At the PBEsol level, calcium diffusion along the CSL heterointerface of Rh(111) and Al-terminated α-phase Al₂O₃(0001) (3:1 surface unit cells, twist angle 30°, in-plane strain in Al₂O₃ of -2.2% and -2.2%) (remark: the same calculation in r2SCAN missed its lab check; an idealized interface; the cell's two interfaces act on each other across the thin layer) shows a substitutional calcium energy relative to the most stable calcium state there of 0.05 eV and an energy of the Ca–vacancy complex on Rh sites above the most stable Ca configuration there of 0.00 eV.